First-principles data

Compound  System  Theory  Remark  Shortest bond from adsorbate O to surface Ta [Å]
SiMe3(OMe) adsorbed on bare cubic TaN(100), distorted  coverage 0.65 per nm², intact  vdW-DF2  the thin slab distorts; the surface is metastable, as it has a lower form; at best metastable, as a reacted form is lower in r2SCAN+rVV10  2.44